Computed values

With DFT-r2SCAN, we obtain for the (10-12) surface of Sc2Hf3N4 (P-3m1) a work function of 3.03 eV.